Computed values

Task: estimate the EV93 result for a 2D sheet of SnHgSe2 (bilayer, one layer rotated by 180°, Se directly above Sn) (remark: doubtful).
Answer: valence band maximum below the vacuum level 3.7 eV